Q: What does r²SCAN with HSE06's shift give for amorphous Ge27Sb26Se28S19 (remark: a learned potential made the glass)?
A: The refractive index (1550 nm) is 3.897.